wurtzite AlN (P63mc), Co replacing Al, q = +2 by DFT-r2SCAN => distance from Co to N (the 3 nearest N) 1.81 Å, stretching force constant between Co and N (the 3 nearest N) 11.3 eV/Å², distance from Co to N (the 4th nearest N) 1.82 Å, stretching force constant between Co and N (the 4th nearest N) 10.6 eV/Å²